Computed values

## MgY3N [Pm-3m], +3% biaxial strain parallel to (001), zero out-of-plane strain
SCAN results
remark: doubtful: the average over energy may be far from the value at the Fermi level itself, and can even change the other way
D(E) averaged from about 0.2 eV below to about 0.2 eV above EF: 0.910 states/eV per atom

## Ti2VMo2 [R-3m]
LDA results
D(E) averaged from about 0.2 eV below to about 0.2 eV above EF: 1.294 states/eV per atom